amorphous In-Ga-Zn oxide (In:Ga:Zn = 4:2:3), 24 Zn atoms, defect-free, quenched sample 5; r²SCAN (remark: not checked against measurements; a learned potential made the glass); site-to-site standard deviation of the initial-state zinc 1s core-level shift 0.38 eV; lowest initial-state Zn 1s core-level shift (CLS) with respect to the mean binding energy -0.86 eV; highest initial-state Zn 1s binding energy minus the mean for the same atoms 0.72 eV